Calculated properties

crystal & case & method & remark & result \\
\hline
the reaction AlCl3F* → AlCl2F* + Cl* on Al-terminated RuAl(100) & - & optB88-vdW//rev-vdW-DF2 & the same calculation in rev-vdW-DF2 missed its lab check & barrier height from the adsorbed reactant to the transition state 0.18 eV \\
NiAl (CsCl prototype), Σ5 (310)[001] symmetric tilt grain boundary, interstitial F & most favorable interstitial site, 1 solute per 0.78 nm² of boundary & r²SCAN & not checked against measurements & segregation energy relative to an interstitial site in bulk NiAl (negative = favourable) -2.26 eV \\
SiH$_3$CH$_3$(ads) on IrSi(011) (b < a < c setting) with outermost Si layer & - & rev-vdW-DF2 & this method missed its lab check & adsorption energy, with more negative values meaning stronger binding -0.39 eV; formation energy taking CH$_4$(g), SiH$_4$(g) and H$_2$(g) as reference states -0.14 eV \\
C$_2$H$_4$ adsorbed on chlorinated rutile TiO$_2$(110) with 2.6 terminal and 2.6 bridging Cl per nm² & molecular adsorption, coverage 0.87 nm⁻² & HSE06-D3//r2SCAN+rVV10 & not checked against measurements; depends on the slab's thickness & E$_{ad}$ (negative values indicate attraction to the surface) -0.61 eV \\
gaseous IrH(CO) & name: carbonylhydridoiridium & ωB97M-V without VV10//ωB97X-D3(BJ) & - & molecular dipole moment 3.16 D \\
free-standing (010) slab of monoclinic (P21/c) Hf$_{0.5}$Zr$_{0.5}$O$_2$ with 6 cation layers & Hf and Zr on alternate atomic planes, top and bottom surfaces each with 1 O exchanged for 1 NH per 27 Å² cell & PBEsol on r2SCAN+rVV10 geometries & not checked against measurements & surface energy (mean of both faces, relative to the crystal and free NH3 and H2O at 0 K) 2.0 J m-2; energy with respect to the bulk monoclinic (P21/c) phase and isolated NH$_3$ and H$_2$O molecules at 0 K 565.8 meV per cation; reaction energy relative to the bare film per O replaced by NH, with NH$_3$ consumed and H$_2$O released (negative if favorable) 1.080 eV \\
an 8-layer stack of BN in Ab Bc Ca Ab Bc Ca Ab Bc stacking & sites lettered from the bottom, anions in capitals & r2SCAN+rVV10 & not checked against measurements & interlayer binding energy per interface 21.90 meV/Å² \\
bare C54-phase TiSi$_2$(001) & HfCl4 adsorbed on a full inhibitor layer of ethanol (bound by EtOH → C2H5O* + H*; 5.1 per nm²), A = 1.57 nm² per cell & r2SCAN+rVV10 & the slab has a lower form & closest approach of the molecule's Cl to any inhibitor H atom 2.95 Å; vertical position of the precursor's Hf atom relative to the topmost non-hydrogen atom of the unperturbed layer, positive above 3.0 Å; net Bader charge of the adsorbed molecule 0.01 e \\
one Br atom on free-standing graphene with a single C vacancy & at the transition state for passing through & r2SCAN+rVV10 & - & vertical distance from the central plane of the sheet 0.21 Å; partial charge on Br (Bader) 0.43 e; magnetic moment in the PAW sphere of Br 0.05 μB; shortest distance between the guest Br and the C atoms of the sheet 1.79 Å; maximum atomic displacement Δr$_{max}$ within the membrane 1.53 Å; host-sheet strain energy E$_{strain}$ 3.56 eV \\
thermal atomic layer deposition of rhodium on Rh(111) from dicarbonyl(ethylcyclopentadienyl)rhodium with N$_2$H$_4$ as the co-reactant & doses: 10 Pa for 2 s then 100 Pa for 10 s, with 5 s purges & a mean-field microkinetic model on r2SCAN+rVV10//rev-vdW-DF2 (worse than guessing on published processes) & this model missed its lab check; the model has no sink for the precursor's carbon, so any that stays limits growth; the slab's lower magnetic state isn't used; no growth of Rh, with solid C favoured; that may be false, as this functional puts deposition too far uphill; not yet steady & net Rh gain per ALD cycle at a substrate temperature of 100 °C 0.00 atoms/nm² \\
gas-phase reaction CH3N(CH3)CH2CH2NCH2 → CH3N(CH3)CH2CH2 + CH2N & - & ωB97M(2)//PBE0-D3(BJ) & not checked against measurements & 298 K enthalpy of reaction 309.4 kJ mol⁻¹ \\
reaction Al(CH3CH(CH2)CH3)2(CH3)* → Al(CH3CH(CH2)CH3)2* + CH3* on Al-terminated Al3Ta(110) & - & harmonic transition-state theory on RPBE//rev-vdW-DF2 & a bond is so stretched that an adsorbate may be little more than its pieces & 200 °C forward rate constant, log10(k/s⁻¹) 8.9; 300 °C forward rate constant, log10(k/s⁻¹) 9.6; 400 °C forward rate constant, log10(k/s⁻¹) 10.1 \\